Simulation summary

1. Ca16Y31CoO64 (space group R-3m): r2SCAN volume 15.6 Å³ per atom
2. Hf₄TaCu₃Tl (space group Cmcm, No. 63): r2SCAN formation energy -0.06 eV per atom
3. Hf₂Be₁₇ (space group R3̄m, No. 166): r2SCAN shear modulus 157 GPa, Young's modulus 338 GPa
4. Ti₆C₂N₃ (space group C2/m, No. 12): r2SCAN bulk modulus 230 GPa
5. Mg₂Pt₁₃Ag₅ (space group R3̄m, No. 166): r2SCAN volume 15.6 Å³ per atom
6. BaCa₂H₅F (space group P321, No. 150): r2SCAN magnetic moment 0.00 μB per atom
7. α-AgSbS2 (space group C2/c), (111) surface: r2SCAN+rVV10 surface energy 0.44 J/m²
8. BiScS₃ (space group Fddd, No. 70): HSE06 with spin-orbit coupling calculated band gap 1.65 eV
9. (1 0 0) NaSn₂I₄Br surface (space group Cmcm, No. 63): r2SCAN surface energy 0.07 J/m²
10. Zr₁₂Ni₁₃Si₁₁ (space group Pm, No. 6): r2SCAN bulk modulus 172 GPa
11. K₃NaZn₁₂O₁₄ (space group Pm, No. 6), Li-on-Zn substitution: the study of a defect (r2SCAN+rVV10, against HSE06's band edges, with one trapped carrier's self-interaction removed) dopant's formation energy in mid-gap -0.07 eV
12. AlSbO₃ (space group R3̄, No. 148): vdW-DF3-opt2 magnetic moment 0.00 μB per atom